DFT results

r2SCAN+rVV10 predicts that an Al atom (in C3H9Al; bonded to 3 C, and to O of the surface) of the adsorbed product of the step O-SiMe3* + Al2Me6 → O-Al2Me5* + SiMe4 (earlier: SiMe3(NMe2) binds at O-H and loses NMe2 as HNMe2) on α-cristobalite SiO2(101) with 4.9 single silanols per nm² (coverage 0.61 per nm²) (remark: the product may have lower forms) has a shortest bond length Al-C of 1.96 Å, a longest bond length Al-C of 2.03 Å, a bond length Al-O (to the surface) of 1.98 Å and a height above the adsorbate-free surface's top heavy atom of 1.8 Å.
r2SCAN+rVV10 gives an Al atom (bonded to 3 C, and to O of the surface) of intact adsorbed AlMe3 on hydroxyl-terminated α-Al$_{2}$O$_{3}$(0001) at a bridging OH coverage of 15.3 nm⁻² (adsorbate coverage of 0.73 per nm²) a shortest bond length Al-C of 1.99 Å, a longest bond length Al-C of 2.00 Å, a bond length Al-O (to the surface) of 1.93 Å and a height above the adsorbate-free surface's top heavy atom of 2.1 Å.
r2SCAN+rVV10 gives an Al atom (in C2H6Al; bonded to 2 C, and to 2 O of the surface) of reacted AlMe3 (split into C2H6Al (on O) and CH3 (on Ga)) on a-InGaZnO$_{4}$ (6.9 OH/nm²) (adsorbate coverage of 0.86 per nm²) (remark: one small patch, and a learned potential made the glass; the surface is metastable, as it has a lower form; other products may be lower) a shortest bond length Al-C of 1.97 Å, a longest bond length Al-C of 1.99 Å, a shortest bond length Al-O (to the surface) of 1.78 Å, a longest bond length Al-O (to the surface) of 1.86 Å and a height above the adsorbate-free surface's top heavy atom of 0.4 Å.